Simulation summary

reaction Ta(HN(CH3)2)(N(CH3)2)4(NH)* → Ta(N(CH3)2)4(NH)* + HN(CH3)2* on N-terminated ε-TaN(10-11) by rev-vdW-DF2 -> Ta-N bond length in the transition state (breaking bond) 3.30 Å, magnitude of the imaginary vibrational wavenumber at the saddle point, slab kept rigid 62 1/cm, Q_ads^TS (Bader, net) -0.63 e, E_ZPE(TS) − E_ZPE(IS) -0.05 eV